{"compound": "reaction CoCp2(g) + 5/7 (CH3)3CNH2(g) → Co(s) + 15/7 CpH(g) + 5/7 CH3C(CH2)NH2(g)", "method": "ωB97M(2) with measured sublimation enthalpies", "remark": "the same calculation in ωB97M-V missed its lab check", "reaction enthalpy at 298 K [eV]": 2.22}
{"compound": "a-InGaZnO4 surface at a coverage of 6.9 OH/nm²", "system": "band of the Zn-O stretch of O bonded to Al and two Zn (2 modes per cell) at the reacting site after the step O-H* + O-AlCl2* → (O)2AlCl* + HCl (earlier: AlCl3 monomer binds at O-H and loses Cl as HCl), in-plane cell area of 1.2 nm²", "method": "r2SCAN+rVV10", "remark": "such values missed their lab check in r2SCAN+rVV10; one small patch, and a learned potential made the glass; other bonds also changed, which the equation doesn't show; the product may have lower forms", "lowest harmonic frequency in the band [cm⁻¹]": 495, "upper end of the band's harmonic frequency range [cm⁻¹]": 509, "harmonic infrared absorption frequency for surface-normal polarisation [cm⁻¹]": 499, "harmonic frequency for in-plane polarization [cm⁻¹]": 509}
{"compound": "hexagonal gallium nitride", "system": "iron-for-gallium substitution complexed with a lithium-for-gallium substitution, charge -2, spin 5/2, about Cs symmetry, nucleus: Ga with 4 N at 1.88 to 1.98 Å, 3.15 Å from the atom with the most spin, mean of 2 alike", "method": "DD-PBE0 on HSE06 geometries", "⁶⁹Ga quadrupole coupling constant [MHz]": -23.8, "integrated spin magnetization in the atom's Voronoi volume [electrons]": 0.007}
{"compound": "amorphous phase of HfSiO4", "system": "reaction Si-O + CH3OH → Si-OCH3 + H-O of one molecule with one Si-O bond, for cleavage of one typical Si–O bond of length 1.66 Å, Si center bound to 4 O, departing O bound to 1 Si and 2 Hf, angles at O of 100° and 101° to the bond", "method": "r2SCAN+rVV10", "remark": "this method missed its lab check on reaction energies; a learned potential made the glass; other bonds change too; the search is unsure in glasses with a metal", "E(product) − E(empty glass) − E(free molecule) [eV]": 0.74}
{"compound": "the reaction ScCp2Cl* → ScCpCl* + (Cp)* on Al/Sc-terminated Al3Sc(111) precovered with 15.3 Al per nm²", "system": "2.03 nm² cell", "method": "rev-vdW-DF2", "remark": "this method missed its lab check on clean surfaces' barriers; the surface itself rearranges; the layer rearranges into a higher form than its reference, and a lower one may exist; only an estimate, as no saddle converged; DFT didn't follow the whole path", "reaction barrier measured from the adsorbed reactant [eV]": 1.13, "transition-state energy relative to the gas-phase reactant [eV]": -0.56}
{"compound": "H-terminated Si(001)-(2×1) under −3.0% biaxial strain", "system": "neutral N atom on Si's site, in-plane supercell area of 2.22 nm²", "method": "HSE06-D3(BJ)//r2SCAN+rVV10", "remark": "includes a rearrangement of the surface; its electronic state is in doubt; its k-points omit Γ, so the gap may be too wide", "computed slab band gap with N in the top atomic layer [eV]": 0.15, "HOMO energy of the slab with N in the top atomic layer vs. vacuum [eV]": -3.49, "slab LUMO energy with N in the top atomic layer, vacuum-referenced [eV]": -3.34, "computed gap of the thin slab with its surface states (with N in the fourth atomic layer (under a dimer row)) [eV]": 0.36, "highest occupied level of the slab (with N in the fourth atomic layer (under a dimer row), relative to vacuum) [eV]": -3.97, "lowest unoccupied level of the slab (with N in the fourth atomic layer (under a dimer row), relative to vacuum) [eV]": -3.60}
{"compound": "a single Ag adatom at a B step (with a triangular microfacet) of Hf(0001)", "method": "r2SCAN+rVV10", "remark": "this method missed its lab check on metal adatoms; the slab's magnetism may be an artefact", "adatom adsorption energy at the lower step edge, referenced to the isolated atom (negative if bound) [eV]": -3.678}
{"compound": "clean CoO(100)", "system": "reaction Co* + CF3COOH(g) → Co(CF3COO)* + H* (on O) at a top Co atom (originally bonded to 5 O), surface area of 1.42 nm² per cell", "method": "HSE06-D3(BJ)//r2SCAN+rVV10", "remark": "not checked against measurements", "energy change on ligand uptake [eV]": -1.66}
{"compound": "V_P near the HfO2/InP(001) interface with In termination", "system": "at 8.0 Å into InP off interface 1, the cation-terminated InP (001) upper face bordering HfO2, with bonds to 4 In", "method": "TASK", "remark": "one site in one model; not converged with the cell's size; the same calculation in HSE06 missed its lab check", "effective U for charge state +2 [eV]": -0.54, "effective U for charge state +1 [eV]": 1.44, "effective U for charge state 0 [eV]": -0.32}
{"compound": "monoclinic zirconia", "space_group": "P21/c, No. 14", "system": "carbon-for-oxygen substitution complexed with a titanium-for-zirconium substitution, charge +1, spin 1/2, on the O site with 3 Zr at a mean 2.09 Å, about C1 symmetry, nucleus: O with 3 Zr at 2.04 to 2.15 Å, 2.85 Å from the atom with the most spin", "method": "HSE06", "remark": "this charge is never the stable one", "isotropic hyperfine interaction with the oxygen-17 nucleus [MHz]": -14.3, "electron–nuclear dipolar coupling constant T for ¹⁷O (A∥ = A_iso + 2T) [MHz]": -4.37, "¹⁷O quadrupole coupling constant [MHz]": 0.70, "ηQ": 0.82, "integrated spin magnetization in the atom's Voronoi volume [electrons]": 0.033, "s-orbital spin population in the atom's PAW sphere [electrons]": 0.002}
{"compound": "bare rhodium (111) substrate", "system": "band of the symmetric Rh-Si stretch of Si bonded to three Rh (one mode per cell) at the reacting site after the step SiH3* → SiH2* + H* (earlier: SiH4 dissociates at its bond to H), in-plane cell area of 1.0 nm²", "method": "PBEsol", "remark": "not checked against measurements; two H had left the Si atom beforehand, which the equation doesn't show; the product may have lower forms", "absolute IR intensity A per cell (E-field perpendicular to the surface) [km/mol]": 0.1}
{"compound": "α-quartz-type SiO2(10-10) with a vicinal silanol density of 7.6 per nm²", "system": "Zr atom (bonded to 4 Cl, and to O of the surface) of intact adsorbed ZrCl4, adsorbate coverage of 0.76 per nm²", "method": "r2SCAN ΔSCF on r2SCAN+rVV10 geometries", "remark": "its lab check passed, but had no case like this; its calibration, in a metal, may not carry over; less sure for a transition metal in a compound", "Zr 3d5/2 BE (vs. E_vac of the adsorbate-free surface, one-point calibration to experiment) [eV]": 188.44}
{"compound": "the reaction Ir(C2H4)2(Cp)* + H* → Ir(C2H4)2* + CpH* on Ir(211)", "method": "harmonic transition-state theory on optB88-vdW//rev-vdW-DF2", "remark": "the same calculation in rev-vdW-DF2 missed its lab check on barriers; a lower path, on which other bonds change too, may exist; the path's real top is probably higher; only an estimate, as no saddle converged", "log10 of the backward rate constant in site⁻¹ s⁻¹ at 300 °C and unit coverages": -6.5}
{"compound": "aqueous oxidation of the Si-H bond of Si(GeH3)3-H (a SiGe cluster model) by peracetic acid with HF", "system": "concerted oxidation pathway, 3 extra explicit waters, 1 mol L⁻¹ pre-associated etchant", "method": "ωB97M-V/C-PCM//B3LYP-D4", "remark": "this method missed its lab check; the change with temperature is unreliable", "base-10 logarithm of the per-bond Eyring rate in s⁻¹ at 80 °C and a pre-associated etchant concentration of 1 mol L⁻¹": -10.5}
{"compound": "amorphous In-Ga-Zn oxide (In:Ga:Zn = 5:1:6)", "system": "metal with a share of the trapped electrons at an O vacancy (charge 0)", "method": "LAK ΔSCF on r2SCAN geometries", "remark": "not checked against measurements; a learned potential made the glass; some sites may ionize in a larger cell; some sites include a lasting rearrangement of the glass", "minimum Zn 2p core-level binding-energy shift over 9 Zn sites (relative to the Zn mean in the defect-free film) [eV]": -0.32, "maximum ΔEB(Zn 2p) over 9 Zn-occupied sites, referenced to the mean for Zn in the defect-free film [eV]": 0.56, "1σ spread of the Zn 2p core-level binding-energy shift over 9 sites where that atom is Zn [eV]": 0.30}
{"compound": "hexagonal lanthanum oxide", "space_group": "P-3m1, No. 164", "system": "nitrogen-for-oxygen substitution complexed with a strontium-for-lanthanum substitution, charge +3, spin 1/2, on the O site with 4 La at a mean 2.39 Å, about C1 symmetry, nucleus: La with 7 O at 2.34 to 2.78 Å, 3.78 Å from the atom with the most spin, mean of 2 alike", "method": "DD-PBE0 on HSE06 geometries", "remark": "the isotropic part lacks core polarization", "isotropic part of the ¹³⁹La hyperfine tensor [MHz]": 13.0, "b(¹³⁹La) (A∥ = a_iso + 2b) [MHz]": 2.67}
{"compound": "diamond (carbon)", "system": "substitutional gadolinium, uncharged, spin moment 1 μB per defect, 1e20 defects per cm³", "method": "r2SCAN + T-matrix and Boltzmann transport", "remark": "this method missed its lab check; leaves out scattering by the defect's spin or reorientation; the force constants are rough; its structure depends on the supercell's size", "κ_lat(200 K) [W/mK]": 258, "κ_lat(400 K) [W/mK]": 314, "κ_lat(600 K) [W/mK]": 311}
{"compound": "O-covered cubic TaN(100) at a coverage of 15.6 O atoms/nm², starting from the clean surface", "system": "reaction 1/2 O2(g) → O(surface), surface area of 0.77 nm² per cell", "method": "rev-vdW-DF2//r2SCAN+rVV10", "remark": "not checked against measurements; a rebuilt layer, which a real surface needn't reach; r2SCAN+rVV10's magnetism here may be an artefact; the slab may be too thin; the starting surface has a lower form", "mean reaction energy between zero coverage and this coverage [eV]": -4.06, "coverage-averaged reaction energy, 10.4 nm⁻² → this coverage [eV]": -3.76}
{"compound": "hydroxylated w-ZnO(0001) with a bridging OH coverage of 5.6 nm⁻²", "system": "surface Zn atom (bonded to 3 O; 1.5 Å below the adsorbate-free surface's top heavy atom) beside intact adsorbed MoF6, adsorbate coverage of 0.92 per nm²", "method": "r2SCAN ΔSCF on r2SCAN+rVV10 geometries", "remark": "its lab check passed, but had no case like this; the slab has an unscreened polarization field; partly dissociated, with a bond stretched by over 18%; the slab's own field lowers the top's lines by roughly 0.2 eV against the substrate's; a bond of the surface opens", "binding energy offset of the zinc 2p3/2 photoemission peak from the substrate's own peak [eV]": 1.06, "initial-state part of BE(Zn 2p3/2) − BE(substrate Zn 2p3/2) [eV]": 0.98}
{"compound": "cubic Y2O3", "space_group": "Ia-3", "system": "Hf on Y's site next to a vacancy of O, charge +1, on the Y site with 6 O at 2.25 to 2.33 Å, atom: O with 1 Hf at 2.09 Å and 3 Y at 2.30 to 2.37 Å, 2.1 Å from the defect", "method": "r2SCAN ΔSCF", "remark": "such values missed their lab check", "O 1s binding energy shift with respect to the pristine bulk [eV]": 0.54, "initial-state contribution to the O 1s core-level shift relative to the perfect crystal [eV]": 0.68, "screening contribution to the O 1s binding-energy shift with respect to the pristine crystal [eV]": -0.14}
{"compound": "amorphous 2:3:1 indium-gallium-zinc oxide", "system": "O atom (bonded to 1 In and 2 Ga; 3.63 Å from the defect) at interstitial H (charge -1; as a hydroxyl; nearest metals Zn at 2.2 Å, In at 2.4 Å, In at 2.6 Å, In at 2.8 Å and Ga at 3.3 Å)", "method": "HSE06 on r2SCAN geometries", "remark": "such values missed their lab check; a learned potential made the glass; metals trap two of the electrons, and in HSE06 such forms are almost never as stable as charge +1", "C_Q (e²qQ/h) of ¹⁷O [MHz]": 5.84}
{"compound": "AgCl(100)", "system": "reaction Ag* + Cl* + CO(g) → Ag vacancy + AgCl(CO)(g) at a top Ag atom (originally bonded to 4 Cl), 1.81 nm² cell", "method": "HSE06-D3(BJ)//r2SCAN+rVV10", "remark": "not checked against measurements; the whole slab distorted, so it may not be the real surface", "overall energy of reaction per atom etched [eV]": 1.69}
{"compound": "the reaction RuCl2(CO)3* → RuCl(CO)3* + Cl* on Ru(0001) precovered with 7.9 O per nm²", "system": "1.02 nm² cell", "method": "rev-vdW-DF2", "remark": "the barrier may be too high, as the path starts above the reactants' lowest state", "Ru-Cl bond length in the transition state (breaking bond) [Å]": 3.39, "magnitude of the imaginary frequency at the transition state in the rigid-slab approximation [cm⁻¹]": 38, "q_ads(TS), net Bader charge [e]": -0.62, "zero-point vibrational energy correction to the forward reaction barrier [eV]": 0.01}
{"compound": "P-4m2 Si3Ge with 1.9×10²⁰ B atoms/cm³ occupying 0.521% of the Si positions", "system": "ordered alloy, periodic array of neutral dopants, site next to 4 Si, undoped r2SCAN lattice, site symmetry -42m, no SOC", "method": "TASK on r2SCAN geometries", "remark": "the same calculation in HSE06 missed its lab check; another form is close in energy, and other methods may prefer it", "computed Eg(charged) − Eg(neutral) for the undoped host with as many holes in jellium [eV]": 0.004, "hole optical mass in the jellium-doped pure host at equal carrier density [m_0]": 0.287, "unscreened free-carrier plasma energy of the dopant-free host under p-type jellium doping to the same carrier concentration [eV]": 0.952}
{"compound": "reaction Pt(CH3)3Cp(g) + 71/4 O3(g) → Pt(s) + 8 CO2(g) + 21/4 H2(g) + 71/4 O2(g) + 7/4 H2O(g)", "method": "optB88-vdW//rev-vdW-DF2", "remark": "this method missed its lab check, putting depositions too far uphill", "reaction energy without zero-point or thermal corrections [eV]": -60.87, "thermodynamic driving force as ΔG of reaction at 200 °C, each gas at 1 bar [eV]": -70.28, "thermodynamic driving force as ΔG of reaction at 300 °C, each gas at 1 bar [eV]": -72.13, "thermodynamic driving force as ΔG of reaction at 400 °C, each gas at 1 bar [eV]": -73.95}
{"compound": "MgZnSe2", "space_group": "P-4m2, No. 115", "system": "tantalum-for-magnesium substitution, ordered alloy", "method": "DD-RSH-CAM", "closest tantalum–selenium distance, charge state -1 [Å]": 2.55, "off-center displacement of Ta (charge state -1) [Å]": 0.37}
{"compound": "P replacing In near the interface between pseudomorphic In0.5Ga0.5As and the InP(001) substrate", "system": "1.0 Å into the InP from interface 1, at a site bonded to 2 As + 2 P, Fermi level at the VBM of In0.5Ga0.5As, against black P and tetragonal In", "method": "r2SCAN", "remark": "one site in one model; not checked against measurements", "defect formation energy in charge state +2 [eV]": 2.13, "defect formation energy in charge state +1 [eV]": 2.31, "defect formation energy in charge state 0 [eV]": 2.69, "defect formation energy in charge state -1 [eV]": 3.61}
{"compound": "amorphous In-Ga-O with In:Ga = 1:1", "system": "O atom (bonded to 2 In and 2 Ga; 3.71 Å from the defect) at an O vacancy holding one H (charge -1; as H on metal; the missing O was bonded to 3 In and 1 Ga; nearest metals In at 1.6 Å, Ga at 1.7 Å, In at 2.4 Å, In at 2.4 Å and Ga at 3.6 Å)", "method": "r2SCAN", "remark": "not checked against measurements; a learned potential made the glass; metals trap two of the electrons, and in HSE06 such forms are almost never as stable as charge +1; without the cell's charged background, about 0.2 eV higher per unit of positive charge; with the core hole its sign may differ", "ΔEB(O 1s, initial state) with respect to the pristine-film O average [eV]": 0.48, "initial-state O 1s core-level binding energy shift relative to the same atom in the defect-free structure [eV]": -0.09}
{"compound": "Nb4N3", "space_group": "I4/mmm, No. 139", "system": "vacancy-mediated indium diffusion, on the Nb sublattice, in a pair with one Nb vacancy", "method": "PBEsol on r2SCAN geometries", "remark": "the same calculation in r2SCAN missed its lab check", "activation energy of diffusion at a fixed vacancy concentration [eV]": 3.21}
{"compound": "rutile magnesium fluoride", "system": "bromine-for-fluorine substitution", "method": "r2SCAN", "closest bromine–magnesium distance, charge state +1 [Å]": 2.38, "off-center displacement of Br (charge state +1) [Å]": 0.12}
{"compound": "HCO* → CH* + O* on Si-terminated HfSi(210) (b < c < a)", "method": "rev-vdW-DF2", "remark": "not checked against measurements", "ΔE_rxn (species adsorbed separately) [eV]": -1.59}
{"compound": "an O vacancy in amorphous Sn-Zn oxide (Sn:Zn = 1:1)", "system": "mean over sites, Fermi level at the conduction band minimum, against ½O2", "method": "HISS", "remark": "a learned potential made the glass; not checked against measurements; some of its traps are shallow in r2SCAN, and may ionise in a larger cell", "formation energy in charge state 0 [eV]": 3.54}